Computed values

- layered LiRhO2 [R-3m], (11-20) facet, slab thickness = 4.6 Å: HSE06 hybrid DFT (remark: doubtful: the run may have ended in a false, metastable or unconverged electronic or spin state) valence band maximum below the vacuum level 4.89 eV
- CsMgI3 [P63/mmc], Br-for-I substitution, 1 of 18 replaced: HSE06 hybrid DFT calculated largest E_g near the Fermi energy 4.173 eV, calculated energy separation between the highest filled and lowest empty states 4.173 eV; vs measured: undoped CsMgI3 (CsNiCl3 type, P63/mmc): band gap 4.8 eV (approximate value)